First-principles data

formula & space group & system & method & remark & activation energy for Os-vacancy-mediated diffusion at equilibrium under Os-rich conditions, referenced to the most stable site [eV] & equilibrium activation energy Q for diffusion via Al vacancies in the Os-rich limit, measured from its lowest-energy site [eV] & equilibrium activation energy Q for diffusion via Os vacancies in the Al-rich limit, measured from its lowest-energy site [eV] & activation energy for Al-vacancy-mediated diffusion at equilibrium under Al-rich conditions, referenced to the most stable site [eV] \\
\hline
OsAl & No. 221 & Be impurity, rich limits set by the pure elements or spontaneous vacancies, ignoring other compounds & PBEsol on r2SCAN geometries & the same calculation in r2SCAN missed its lab check; this route is in doubt & 4.36 & 5.91 & 3.32 & 7.70 \\